Computed values

Ba1 Cu2 Si2 Sr1, thin (11-20)-oriented layer, thickness of about 8 Å, with substitution of the outermost Ba by Ca / HSEsol+SOC (remark: doubtful: so small a gap may close between the k-points) / calculated VBM–CBM gap 0.08 eV
A15 Nb3Sn in Pm-3n / r2SCAN / calculated VBM–CBM gap 0.00 eV; vs lab value: band gap 0 eV (A15, a metal, no gap)
SiN2 in Pa-3 / HSEsol / calculated VBM–CBM gap 6.81 eV
Ba1 Ge1 Li2 O4 in I-42m, (100)-oriented surface, 8.1 Å thick film / HSE06 / calculated VBM–CBM gap 4.40 eV
Nb1 S8 Sn3 in P2/m / HSEsol / calculated VBM–CBM gap 0.00 eV
Ga2Sn2Bi in P4/mbm, (100) surface, 8.6 Å film / HSE12s / calculated VBM–CBM gap 0.00 eV
N6 Ru1 Ti3 Zr2 in C2/m, (010)-oriented surface, 13.8 Å thick film / vdW-DF-C09 / calculated VBM–CBM gap 0.00 eV
Ni1 Ru1 Sb2 Ti2 in I-42d, (110)-oriented surface, 4.2 Å thick film / r2SCAN / calculated VBM–CBM gap 0.23 eV
monoclinic YbHO2 / HSE06 (remark: 4f levels left out) / calculated VBM–CBM gap 5.80 eV
S1 Te1 Ti1 in R-3m, free-standing 2D crystal, 3 ML / HSE06+D3(BJ) / calculated VBM–CBM gap 0.00 eV
C14 Laves phase TaV2, (10-10)-oriented surface, 4.4 Å thick film / r2SCAN / calculated VBM–CBM gap 0.00 eV; vs lab value: bulk TaV2 (C14, P63/mmc): band gap 0 eV (a metal, no gap)
C2 N1 Zr4 in Cmmm / vdW-DF-C09 / calculated VBM–CBM gap 0.00 eV
Mo1 Nb4 in I4/m, (110)-oriented surface, 10.3 Å thick film / HISS / calculated VBM–CBM gap 0.00 eV
Co2 Si2 Yb1 in Fmmm / HSEsol / calculated VBM–CBM gap 0.00 eV
Al1 Fe1 Mn1 Ti1 in F-43m, (110)-oriented surface, 4.1 Å thick film / PBEsol+DMFT / calculated VBM–CBM gap 0.00 eV
Pt2 Ru1 Sc3, thin (10-10)-oriented layer, ~12 Å thick ({211} of the parent cubic lattice), outermost Pt replaced by Cu / r2SCAN-L / calculated VBM–CBM gap 0.00 eV
zinc monoxide in Pnma, (100)-oriented surface, 14.2 Å thick film / HSE06 / calculated VBM–CBM gap 2.62 eV; vs lab value: bulk ZnO (phase not stated): band gap 3.35 eV (bulk literature value)
Ga10 La2 Pd1 in I4/mmm, (101)-oriented surface, 8.6 Å thick film / r2SCAN / calculated VBM–CBM gap 0.00 eV
germanous oxide in Pca21, free-standing 2D crystal, 1 monolayer / LDA / calculated VBM–CBM gap 3.23 eV
Zr2TiTe6 in C2/m, sheet, 1 layer / r2SCAN+D3(BJ) / calculated VBM–CBM gap 0.00 eV
Mg3 Rh4 Ti1 in R-3m, (10-10)-oriented surface, 3.8 Å thick film / PBEsol / calculated VBM–CBM gap 0.00 eV
Ag1 Rh2 Zn3 in P4/mmm / HSE06 / calculated VBM–CBM gap 0.00 eV
NiAs-type IrSn in P63/mmc, (110)-oriented surface, 10.4 Å thick film / PBEsol+SOC / calculated VBM–CBM gap 0.00 eV
AuCoS2 in P63/mmc, (11-20) surface, 6.6 Å film / PBEsol (remark: doubtful: the gap is so narrow that the bands may be crossed or inverted) / calculated VBM–CBM gap 0.09 eV